With r2SCAN, we obtain for Y-doped wurtzite Al0.75Sc0.25N with Y on 8.33% of cation sites ((0001) film at -3% biaxial strain, one quasi-random Al32Sc12Y4N48 cell) (remark: the same calculation in r2SCAN+rVV10 missed its lab check) a k_t² of 7.5 %.

Calculations on Ru adatom on free-standing DV-graphene with 4 rim C atoms exchanged for N with HSE06+rVV10 on r2SCAN+rVV10 geometries (remark: the same calculation in r2SCAN+rVV10 missed its lab check) yield an Eb at the lowest-energy site, relative to the free atom (positive = bound) of 6.92 eV, a saddle-point energy for passing through, measured from the free-atom limit of -6.96 eV, an energy at the global minimum site vs. adatom on the pristine sheet of -5.56 eV and a relative energy of the pass-through transition state (zero: adatom on pristine sheet) of -5.60 eV.